LAK on r²SCAN geometries predicts that a Ga atom (bonded to 4 O; 3.30 Å from the defect) at an O vacancy (charge 0; the missing O was bonded to 3 In; nearest metals In at 1.9 Å, In at 2.1 Å, In at 2.4 Å, Ga at 3.3 Å and Ga at 3.6 Å) in amorphous InGaZnO4 of low density (4.75 g/cm³) (remark: such values missed their lab check; a learned potential made the glass; the sign means little, as η is near 1) has a C_Q (e²qQ/h) of ⁷¹Ga of 10.2 MHz.